The band of the symmetric C-H stretch of CH3 bonded to C (3 modes per cell) at the reacting site after the step Si-H* + Hf(NEtMe)4 → Si-Hf(NEtMe)3* + HNEtMe on (2×1)-reconstructed Si(100) surface with each dimer atom capped by a single H (1.2 nm² cell) was studied in rev-vdW-DF2 (remark: the product may have lower forms), where its average length of the bonds undergoing the stretching vibration equals 1.102 Å.